CuMg₄La (#189), cell and coordinates from the r²SCAN meta-GGA; DFT (r2SCAN); mean Fermi velocity: 4.19 ×10⁵ m/s
zinc blende Al0.83Sc0.17N with O on 12.5% of the anion sites and compensating vacancies on 4.17% of the cation sites, stress-free, one quasi-random Al38Sc8N42O6 cell; HSE06 on r²SCAN+rVV10 geometries (remark: not checked against measurements); highest filled level relative to the wurtzite phase's (aligned at the anions): -0.56 eV; lowest empty level relative to the wurtzite phase's (aligned at the anions): -0.99 eV
reaction Rh(cod)* + O* → Rh(cyclo[CH2CH2CHCHCH2CHCHCH])* + OH* on Rh(211), cod: 1,5-cyclooctadiene; RPBE//rev-vdW-DF2 (remark: this method puts whole depositions too far uphill); reaction energy (each species adsorbed separately): -0.15 eV
oxygen vacancy near the a-HfO₂/a-InGa₃Zn₂O₈ interface, site with 2 Hf and 1 Zn neighbors in amorphous HfO₂, 0.9 Å away from interface 2; hybrid DFT (HSE06) (remark: one site in one model; one charge is only metastable; not converged with the cell's size; a lower structure may be missing; this method missed its lab check); transition level above valence band of amorphous InGa3Zn2O8 (+2/+1): 3.74 eV; transition level below conduction band of amorphous InGa3Zn2O8 (+2/+1): -0.88 eV; transition level above valence band of amorphous HfO2 (+2/+1): 3.67 eV; transition level below conduction band of amorphous HfO2 (+2/+1): 1.89 eV; transition level above valence band of amorphous InGa3Zn2O8 (+2/0): 3.32 eV; transition level below conduction band of amorphous InGa3Zn2O8 (+2/0): -0.46 eV
4H-SiC(0001̄) that is otherwise covered with H, reaction C2H4(g) → C2H4* (addition to dangling bonds; one C atom bonds to each site) at two neighbouring top atoms (bare C and bare C), surface supercell of 0.98 nm²; r²SCAN+rVV10 (remark: this method missed its lab check on barriers; a spin crossing wasn't calculated; its electronic state is in doubt); transition-state energy (relative to the separated reactants): -0.23 eV; reverse barrier: 3.32 eV
surface-hydroxylated (0001) α-Al₂O₃ (areal density of bridging OH = 15.3 nm⁻²), Cl atom (in AlClHO; bonded to Al; accepting an H bond from O) of the adsorbed product of the step O-AlCl2* + H2O → O-AlCl(OH)* + HCl (earlier: AlCl3 monomer binds at O-H and loses Cl as HCl), coverage 0.73 × 10¹⁴ cm⁻²; r²SCAN ΔSCF on r²SCAN+rVV10 geometries (remark: not checked against measurements; the product may have lower forms); core-level Cl 2p3/2 binding-energy shift (relative to Cl bonded to Al in gaseous AlCl3): -4.00 eV; initial-state part of the Cl 2p3/2 shift (relative to Cl bonded to Al in gaseous AlCl3): -2.94 eV; final-state (screening) part of the Cl 2p3/2 shift (relative to Cl bonded to Al in gaseous AlCl3): -1.06 eV
amorphous In-Zn oxide (In:Zn = 1:3), Zn atom (bonded to 4 O; 3.63 Å from the defect) at interstitial H (charge -1; as a hydroxyl; nearest metals Zn at 2.2 Å, Zn at 2.4 Å, Zn at 2.4 Å, Zn at 2.4 Å and Zn at 2.4 Å); LAK on r²SCAN geometries (remark: such values missed their lab check; a learned potential made the glass; it may ionize in a larger cell; metals trap two of the electrons, and in HSE06 such forms are almost never as stable as charge +1); quadrupole coupling C_Q of ⁶⁷Zn: 16.6 MHz
bare Ru(0001) surface, ordered monolayer of the thiol C12H26S (R-SH → RS* + ½ H2, R = dodecyl), coverage 5.29 molecules nm⁻², 1 per surface cell; rev-vdW-DF2 (remark: this kind of calculation missed its lab check; such changes were mostly too negative); change in work function on coating: -2.48 eV